MS2 run on GaB2As3 (Cm), neutral As vacancy (3-fold site), 30-atom cell, from the pure elements (remark: doubtful: it includes the strain energy of another functional's geometry) finished: formation energy E_f = 2.7 eV
PBEsol+D3 run on ordered InP0.25As0.5Sb0.25 (Amm2, no. 38), Sb(In)^× defect (next to 2 As and 2 Sb), 32-atom supercell, referenced to the pure elements (remark: doubtful: it includes the strain energy of another functional's geometry) finished: formation energy E_f = 1.4 eV
DFT (LDA) run on spinel magnesium gallate, Ga(Mg)^× defect, 28-atom supercell, referenced to the pure elements finished: formation energy E_f = 3.7 eV
DFT-PBE run on Al3NP2 (C222, no. 21), Cu(i)^× defect, 24-atom supercell, referenced to the pure elements (remark: doubtful: it includes the strain energy of another functional's geometry) finished: formation energy E_f = 1.0 eV
DFT-PBEsol run on Ge5C (I-4m2), neutral Ge vacancy (site 2 of 3), 30-atom cell, Ge-rich finished: formation energy E_f = 0.3 eV
MACE-MPA-0 (machine-learned potential) run on ordered Ta0.75Nb0.25S2 (Pmm2, no. 25), v(Ta)^× defect (site 1 of 3), 24-atom supercell, referenced to the pure elements (remark: doubtful: it includes the strain energy of another functional's geometry) finished: formation energy E_f = 5.5 eV
DFT-PBEsol run on Ca2ZnN2 (I4/mmm, no. 139), v(N)^× defect, 25-atom supercell, referenced to the pure elements finished: formation energy E_f = 1.7 eV
PET-OMAD-S (machine-learned potential) run on ordered Ge0.875Si0.125 (Pmm2, no. 25), v(Ge)^× defect (site 1 of 5), +3% biaxial strain in the (100) plane (cubic {110}), 32-atom supercell, Si-rich conditions finished: formation energy E_f = 2.6 eV
DFT-PBEsol run on NbTi3Si4 (Pmmm, no. 47), v(Ti)^× defect (site 3 of 3), -1.2% biaxial strain in the (001) plane of the ordered structure, 32-atom supercell, referenced to the pure elements finished: formation energy E_f = 1.8 eV
PET-OMat-S (machine-learned potential) run on titanium monosilicide (TiSi) (Cmmm, no. 65), v(Ti)^× defect, supercell of 32 atoms, under titanium-rich conditions finished: formation energy E_f = 1.5 eV
DFT-PBEsol run on MnFeAuAl (F-43m), neutral Mn vacancy, 32-atom cell, from the pure elements finished: formation energy E_f = 0.9 eV
DFT-PBEsol run on CsCaI2Br (Pmmm, no. 47), Br(I)^× defect, 30-atom supercell, referenced to the pure elements finished: formation energy E_f = -0.5 eV
DFT-PBEsol run on matlockite-type BaFCl (P4/nmm, no. 129), v(Ba)^× defect, 24-atom supercell, referenced to the pure elements finished: formation energy E_f = 11.4 eV
DFT (LDA) run on Sc2ZrAs2Se2 (Pmmm, no. 47), v(As)^× defect (6-fold site), 28-atom supercell, referenced to the pure elements finished: formation energy E_f = 3.5 eV
DFT-PBEsol run on silicon carbide (SiC) (P3m1, no. 156), v(Si)^× defect (site 1 of 3), supercell of 24 atoms, under carbon-rich conditions (remark: doubtful: it includes the strain energy of another functional's geometry) finished: formation energy E_f = 4.5 eV
SevenNet-l3i5+D3(BJ) (machine-learned potential) run on ordered Sn0.25Ge0.25Si0.5O2 (Immm, no. 71), v(O)^× defect (next to 1 Ge, 1 Si and 1 Sn), 36-atom supercell, referenced to the pure elements finished: formation energy E_f = 3.7 eV